Computed values

formula & symmetry & method & result & measured \\
\hline
VPt8 & I4/mmm & DFT (r2SCAN) & theoretical band-gap energy 0.0 eV & - \\
GaRuO4 & P21/c & DFT (r2SCAN) & crystallographic density Dx 6.29 g cm⁻³; energy above the convex hull of competing phases 5 meV per atom; energy of cohesion 4.88 eV/atom & - \\
CoRu7 & P-6m2 & DFT (r2SCAN) & shear modulus of elasticity 175 GPa; elastic modulus 442 GPa & - \\
skutterudite-type NiP3 & - & DFT (r2SCAN) & crystallographic density Dx 4.25 g cm⁻³; energy above the convex hull of competing phases -6 meV per atom; energy of cohesion 4.04 eV/atom; N(EF) 0.48 per eV per atom & density 4.16 g/cm³ (pycnometry) \\